Calculated properties

## Rb2NaCeF6 in Fm-3m
HSEsol results
remark: the magnetic order is undecided
magnetic moment: 0.1 μB per atom

## InGa2AlO6 in C2/c
r2SCAN meta-GGA results
magnetic moment: 0.0 μB per atom

## PdZn15Sn16Sb32 in P-4
HSEsol results
magnetic moment: 0.0 μB per atom

## Cd2SiO4 in Pnma
r2SCAN meta-GGA results
magnetic moment: 0.0 μB per atom